Computed values

Calculations on PdH on c-BN(001) with r2SCAN with HSE06 band edges (remark: this method failed its lab check) yield an electron barrier of 2.94 eV and a hole barrier of 2.84 eV.
Calculations on R32 Ni3Se2(01-12) on Aea2 Si2CN4(100) with r2SCAN+rVV10 with HSE06 band edges (remark: this method failed a lab check: a barrier's change between two metals on one substrate) yield an electron barrier of 3.80 eV and a hole barrier of 1.97 eV.
Calculations on amorphous Ta0.6Pr0.4O2.1 on 4H-SiC with r2SCAN with hybrid band edges (remark: a learned potential made the glass; this method failed a lab check: barrier for electrons; 4f levels left out) yield an electron barrier of 0.282 eV.
With r2SCAN+rVV10 with HSE06 band edges, we obtain for Rh(111) in contact with tetragonal zirconia-structured ZrO₂(101) an electron barrier of 2.33 eV.
Calculations on HfN on BP(001) with r2SCAN with HSE06 band edges (remark: this method failed a lab check: a barrier's change between two contacts on one III–V crystal; this method failed a lab check: a barrier's change between two nitrides or other such compounds on Si or Ge) yield an electron barrier of 1.25 eV and a hole barrier of 0.70 eV.
With r2SCAN+rVV10 with HSE06 band edges, we obtain for a MoSi₂(001)/ScNiBi(100) Schottky contact (remark: this method failed a lab check: a barrier's change between two metals on one substrate) an electron barrier of 0.23 eV and a hole barrier of -0.02 eV.
Calculations on Pt5Ga3 on 6H-SiC(000-1) with r2SCAN with HSE06 band edges (remark: this method failed its lab check) yield an electron barrier of 0.88 eV and a hole barrier of 2.03 eV.
With r2SCAN+rVV10 with HSE06 band edges, we obtain for a HoS(100)/WSe₂(0001) Schottky contact (remark: this method failed a lab check: a barrier's change between two metals on one substrate; 4f levels left out) an electron barrier of 0.37 eV and a hole barrier of 1.04 eV.